According to hybrid DFT (HSE06), trirutile Al2TeO6 has a theoretical E_g (direct) of 4.36 eV and a theoretical band gap with SOC of 4.36 eV.